Simulation summary

orthorhombic Y₂Ag₅ (Ibam) was studied in r2SCAN meta-GGA, where its magnetic moment equals 0.00 μB per atom.

cubic Pd₂AuBi (Fm3̄m) was studied in r2SCAN meta-GGA, where its magnetic moment equals 0.00 μB per atom.

Within r2SCAN meta-GGA, half-Heusler MgCuSb is found to have a magnetic moment of 0.00 μB per atom.

orthorhombic Ti₂TaTl (Cmcm) was studied in r2SCAN meta-GGA, where its magnetic moment equals 0.00 μB per atom.

trigonal Sb₄SiSe₇ (P3̄m1) was studied in HSE06+D3, where its magnetic moment equals 0.00 μB per atom.

monoclinic Ag₃SnTe₃ (P2₁/c) was studied in r2SCAN+rVV10, where its magnetic moment equals 0.00 μB per atom.

CaTe (F-43m) was studied in r2SCAN+rVV10, where its magnetic moment equals 0.00 μB per atom.

Within r2SCAN meta-GGA, rhombohedral As₂Te₂S (R3̄m) is found to have a magnetic moment of 0.00 μB per atom.